Computed values

r2SCAN+rVV10 run on Bi2 Ni1 S5 in P-1, no. 2 finished: E_f = -0.34 eV/atom
DFT (r2SCAN) run on Ba2 Sn2 Te1 in I4/mmm, no. 139 finished: atomic volume = 38.5 Å³ per atom
r2SCAN+U+rVV10 run on YBiCoO6 in P312 finished: net magnetic moment μ = 0.00 μB/atom
DD-r2SCANH with spin-orbit coupling run on strontium monoxide (SrO) in P4/nmm, no. 129 finished: DD-r2SCANH minimum direct gap minus fundamental gap = 0.07 eV